Computed values

the reaction SiHCl3* → SiCl3* + H* on Si-terminated TaSi2(10-12) precovered with 6.5 I per nm², 1.53 nm² cell by rev-vdW-DF2 (remark: the barrier may be too high, as the path starts above the reactants' lowest state; the surface itself rearranges; the layer rearranges into a higher form than its reference, and a lower one may exist; the search may have missed a lower arrangement of the layer) -> Si-H distance in the transition state (breaking bond) 1.69 Å, magnitude of the transition state's imaginary frequency (rigid slab) 194 cm-1, net Bader charge on the adsorbate in the transition state -0.37 e, zero-point correction to the forward barrier -0.07 eV